LuCu2InO4 [P-3m1] by PBE (remark: doubtful) -> mean distance from the Lu site to its 6 nearest neighbours 2.237 Å
LuTaO4 [Pnc2], on the lattice of ScTaO4 by PBEsol (remark: doubtful) -> mean distance from the Lu site to its 6 nearest neighbours 2.162 Å